DFT results

## KAlAs2O7 (P-1, No. 2), positive charge carriers (holes)
r²SCAN+SOC results
remark: The holes are so heavy that they may hop rather than move in bands, which the calculation assumes
thermopower S with 1e+18 carriers/cm³ at 600 K: 765 μV K⁻¹
thermopower S with 1e+19 carriers/cm³ at 600 K: 566 μV K⁻¹
thermopower S with 1e+20 carriers/cm³ at 600 K: 368 μV K⁻¹
thermopower S with 1e+21 carriers/cm³ at 600 K: 167 μV K⁻¹

## LaMg3As3 (P63/mmc, No. 194), CB electrons
r²SCAN+SOC results
remark: The undoped crystal's own electrons and holes change the coefficient by 10 μV/K or more up to 10¹⁸ per cm³ at 900 K, and the second set's often at heavier doping and lower temperature too. Those values hang on the gap, and on giving electrons and holes the same relaxation time. r2SCAN usually makes a gap too narrow. HSE06 gives these bands a gap of 1.20 eV
thermopower S with 1e+18 carriers/cm³ at 600 K: -633 μV K⁻¹
thermopower S with 1e+19 carriers/cm³ at 600 K: -435 μV K⁻¹
thermopower S with 1e+20 carriers/cm³ at 600 K: -243 μV K⁻¹
thermopower S with 1e+21 carriers/cm³ at 600 K: -81 μV K⁻¹

## YMoB4 (Pbam), holes
HSE06+SOC results
thermopower S with 1e+18 carriers/cm³ at 600 K: 258 μV K⁻¹
thermopower S with 1e+19 carriers/cm³ at 600 K: 430 μV K⁻¹
thermopower S with 1e+20 carriers/cm³ at 600 K: 243 μV K⁻¹
thermopower S with 1e+21 carriers/cm³ at 600 K: 69 μV K⁻¹

## BiInF6 (R-3, No. 148), positive charge carriers (holes)
r²SCAN+SOC results
thermopower S with 1e+18 carriers/cm³ at 600 K: 764 μV K⁻¹
thermopower S with 1e+19 carriers/cm³ at 600 K: 566 μV K⁻¹
thermopower S with 1e+20 carriers/cm³ at 600 K: 368 μV K⁻¹
thermopower S with 1e+21 carriers/cm³ at 600 K: 172 μV K⁻¹

## 2H-AgCoO2, CB electrons
r²SCAN+U+SOC results
thermopower S with 1e+18 carriers/cm³ at 600 K: -692 μV K⁻¹
thermopower S with 1e+19 carriers/cm³ at 600 K: -494 μV K⁻¹
thermopower S with 1e+20 carriers/cm³ at 600 K: -298 μV K⁻¹
thermopower S with 1e+21 carriers/cm³ at 600 K: -127 μV K⁻¹

## Ag2ZnO4 (I41/a), electrons
HSE06+SOC results
thermopower S with 1e+18 carriers/cm³ at 600 K: -815 μV K⁻¹
thermopower S with 1e+19 carriers/cm³ at 600 K: -616 μV K⁻¹
thermopower S with 1e+20 carriers/cm³ at 600 K: -418 μV K⁻¹
thermopower S with 1e+21 carriers/cm³ at 600 K: -214 μV K⁻¹

## TaPtAl (F-43m, No. 216), positive charge carriers (holes)
r²SCAN+SOC results
remark: The undoped crystal's own electrons and holes change the coefficient by 10 μV/K or more up to 10¹⁸ per cm³ at 600 K and up to 10¹⁹ at 900 K, and the second set's often at heavier doping and lower temperature too. Those values hang on the gap, and on giving electrons and holes the same relaxation time. HSE06 gives these bands a gap of 1.12 eV
thermopower S with 1e+18 carriers/cm³ at 600 K: 636 μV K⁻¹
thermopower S with 1e+19 carriers/cm³ at 600 K: 455 μV K⁻¹
thermopower S with 1e+20 carriers/cm³ at 600 K: 260 μV K⁻¹
thermopower S with 1e+21 carriers/cm³ at 600 K: 91 μV K⁻¹

## ScWN3 (R3c), electrons
HSE06+SOC results
thermopower S with 1e+18 carriers/cm³ at 600 K: -632 μV K⁻¹
thermopower S with 1e+19 carriers/cm³ at 600 K: -435 μV K⁻¹
thermopower S with 1e+20 carriers/cm³ at 600 K: -244 μV K⁻¹
thermopower S with 1e+21 carriers/cm³ at 600 K: -104 μV K⁻¹